First-principles data

Compound	Space group	System	Method	Remark	Result
wurtzite AlN	P63mc	interstitial N next to interstitial N, charge 0	r2SCAN	such values missed their lab check, which had only other elements	initial-state shift in Al 2p core-electron binding energy (ΔCEBE) from its perfect-crystal value, for a single atom 4.1 Å from the defect center -0.45 eV
polycrystalline fcc Cu interconnect line with no liner	-	depth-to-width ratio 2, at 295 K, specularity p = 0, grain length equal to conductor width	LAK + a Boltzmann-Landauer line model	not checked against measurements; some of the line model's inputs missed their lab checks; the grain boundaries' resistance may not be converged; the grain boundaries' resistance may depend on the cell	unit-length resistance of the line at a trench width of 8 nm 818 Ω/μm; unit-length resistance of the line at a trench width of 10 nm 437 Ω/μm; unit-length resistance of the line at a trench width of 15 nm 143 Ω/μm; unit-length resistance of the line at a trench width of 20 nm 65.9 Ω/μm; unit-length resistance of the line at a trench width of 50 nm 6.32 Ω/μm
beta-silicon nitride	-	P-C pair (PSi–CN), charge -1, spin 1/2, on the N site with 3 Si at a mean 1.74 Å, about Cs symmetry, nucleus: Si with 4 N at 1.74 to 1.77 Å, 3.02 Å from the atom with the most spin	r2SCAN on HSE06 geometries	this charge is never the stable one; the isotropic part lacks core polarization	isotropic ²⁹Si hyperfine parameter A_iso -33.4 MHz; ²⁹Si dipolar hyperfine coupling T (A∥ = a_iso + 2T) -1.33 MHz
wurtzite gallium(III) nitride	P6_3mc, no. 186	F at an interstitial site (F_i), lowest-energy structure taken separately for each charge	r2SCAN	not checked against measurements	lowest diagonal component of the elastic dipole tensor in its principal axes, for charge state +1 and a Fermi level at the valence band edge (positive if it swells the crystal) 9.5 eV; middle eigenvalue of the elastic dipole tensor, charge state +1, E_F at the valence band maximum (positive for lattice expansion) 11.3 eV; largest principal elastic dipole component, q = +1, Fermi level referenced to and set at the VBM (positive sign for lattice dilation) 22.4 eV
MoP	P-6m2	free-standing 1.11 nm thick (0001) film, 7 atomic layers, both faces Mo-terminated, 300 K, current along [11-20]	PBEsol + non-self-consistent spin-orbit coupling on rescaled r2SCAN geometries	not checked against measurements	G_ball/W (ΔE_F = -0.2 eV) 11.6 G₀/nm; G_ball/W (ΔE_F = -0.1 eV) 11.3 G₀/nm; G_ball/W (ΔE_F = +0.1 eV) 8.98 G₀/nm; G_ball/W (ΔE_F = +0.2 eV) 9.20 G₀/nm
a-Si:H (10% H, H12Si108 cell)	-	one H2 molecule, bottleneck of a single cell, Si8 ring, center 1.19 Å from nearest unperturbed host atom, min. contact H–H 1.62 Å	PBE0-D3(BJ) on r2SCAN+rVV10 geometries	not checked against measurements; a learned potential made the glass; for the intact gas, which may also react with the glass	permeation barrier (highest point on the lowest-barrier path through the glass, relative to the free gas) 1.33 eV; E_TS − E_min for diffusion (TS: highest point of the easiest path through the glass, min: lowest-energy site) 1.49 eV
negative-ion formation pathway Bi(NH2) + e⁻ → NH2⁻ + Bi in the gas phase	-	-	CCSD(T)//ωB97X-D3(BJ)	not checked against measurements	0 K thermochemical limit for the reaction 1.20 eV
bixbyite In2O3	Ia-3	Ga on In's site, charge 0, on the In site with 6 O at 2.18 Å, atom: In with 6 O at 2.18 to 2.20 Å, 5.1 Å from the defect	PBEsol ΔSCF on r2SCAN geometries	such values missed their lab check, which had only other elements	In 3d core-level shift relative to the same site in the perfect crystal 0.03 eV; In 3d XPS chemical shift vs. the mean of all indium sites in the defect-free crystal -0.01 eV
low-density a-InGaZnO4 model with ρ = 5.24 g·cm⁻³	-	In atom (neighbours O at 2.13, 2.18, 2.18, 2.23, 2.25 and 2.31 Å; nearest metal Zn at 3.17 Å; 3.55 Å from the defect) at interstitial H (charge 0; as H on metal; nearest metals Zn at 1.8 Å, In at 2.4 Å, Zn at 2.6 Å, In at 2.7 Å and Zn at 2.8 Å)	HSE06 on r2SCAN geometries	a learned potential made the glass; the structure isn't a minimum in HSE06; this form is never the stable one in HSE06	site-projected s spin magnetisation (PAW sphere) -0.001 electrons; n_p↑ − n_p↓ within the atomic PAW sphere -0.001 electrons; d-orbital spin population in the atom's PAW sphere 0.000 electrons
the gas-phase dissociative electron attachment e⁻ + AlF3(py) → AlF3⁻ + pyridine	-	py: pyridine	ωB97M-V//ωB97X-D3(BJ)	not checked against measurements	0 K thermochemical limit for the reaction 1.00 eV
isolated neutral Sr–Tc diatomic system	-	lowest-energy state found, with respect to the isolated atoms	scalar-relativistic MP2	not checked against measurements; less sure, as one determinant describes the pair poorly	interaction energy ΔE_int at 2 Å 1.416 eV; interaction energy ΔE_int at 2.2 Å 0.317 eV
splitting of the silicon model compound SiH2(OH)-SiH2F at the Si-Si bond by the OH⁻ anion in water	-	with 3 extra explicit water molecules and 1 M etchant, via an associative route	ωB97M-V/SMD//B3LYP-D4	this method missed its lab check	electronic energy of the product complex relative to the isolated reactants -172.7 kJ/mol